First-principles data

crystal & symmetry & theory & remark & magnetic moment [μB/atom] \\
\hline
BaCaMg & I4mm & DFT (r2SCAN) & the magnetic order is undecided & 0.04 \\